Simulation summary

amorphous SiO2 with 4.1 F per nm², etch step (*O)SiF3 + CH3F(g) → *OCH3 + SiF4(g) (CH3F breaking the last Si-O back bond; once the site has reacted with 1 HF), at the Si that starts bonded to F at 1.56, F at 1.57, F at 1.57 and O at 1.61 Å, whose 1.61 Å bond breaks, 1.45 nm² cell
functional: r2SCAN+rVV10
remark: one patch of a glass that a learned potential made; one site of one small amorphous model; the surface is metastable, as it has a lower form; charges from the smooth valence density
Bader charge of the reacting O atom at the transition state: -1.53 e
Bader charge of the reacting Si atom at the transition state: 3.30 e
Bader charge of the reacting C atom at the transition state: 0.06 e
Bader charge of the reacting F atom at the transition state: -0.78 e

hydroxylated monoclinic ZrO2 (-111) surface with a bridging OH density of 4.5 nm⁻², reaction [C2H3O2]* + Ru(tmm)(CO)3 → [C2H3O2]Ru(tmm)(CO)2* + CO (Ru(tmm)(CO)3 = tricarbonyl(trimethylenemethane)ruthenium) at a full inhibitor layer of acetic acid (bound by AcOH + OH* → C2H3O2* + H2O; 4.5 per nm²), less one molecule per cell,, 1.33 nm² supercell
functional: r2SCAN+rVV10
remark: an unconfirmed saddle
Bader charge of the reacting O atom at the transition state: -1.25 e
Bader charge of the reacting Ru atom at the transition state: 0.90 e
Bader charge of the reacting C atom at the transition state: 1.15 e

amorphous MoO3 with 4.1 OH/nm² (model of the native oxide on Mo), reaction OH* + H2 → H* + H2O, 1.46 nm² supercell
functional: r2SCAN+rVV10
remark: one patch of a glass that a learned potential made
Bader charge of the reacting O atom at the transition state: -1.13 e

hydroxylated HfO2 (monoclinic) (-111), 2.3 terminal + 2.3 bridging OH/nm^2, reaction O-H* + RuCp2 → O-Ru(C5H5)* + CpH (first ligand exchange), 1.31 nm² surface cell
functional: r2SCAN+rVV10
remark: the reference surface relaxed to a lower form
Bader charge of the reacting O atom at the transition state: -1.28 e
Bader charge of the reacting H atom at the transition state: 0.17 e
Bader charge of the reacting Ru atom at the transition state: 0.79 e